Calculated properties

According to r2SCAN+rVV10, phosphorus at the sulfur position (site 1 of 2) in Cd7S4Se3 (R3, No. 146) (1 out of 8) (remark: doubtful) has a net spin moment of the cell of 1 μB and a largest spin moment on one atom of 0.152 μB.
According to r2SCAN+SOC, bismuth at the tin position in zeta-Cu10Sn3 (P63/m, No. 176) (1 out of 6) (remark: doubtful: it includes the strain energy of another functional's geometry) has a substitution energy of 1.25 eV.